We ran r²SCAN+rVV10 on the etch step *RuBr + *Br → RuBr2(g) (the Ru is an adatom, and takes Br from the terrace) on RuAl(110) with 1.0 Br per nm² on its terrace (simulation cell with a 1.00 nm² cross-section parallel to the surface) (remark: r2SCAN+rVV10's magnetism here may be an artefact) and found that its interatomic Ru-Br distance in the activated complex (bond made by the reaction) is 3.37 Å, its Al-Br separation at the saddle point (bond broken in the reaction) is 2.83 Å, its r‡(Ru-Br), shorter of two cleaved bonds is 2.56 Å, its r‡(Ru-Br), longer of two cleaved bonds is 2.63 Å and its lower limit of the imaginary vibrational frequency at the transition state is 45 cm^-1.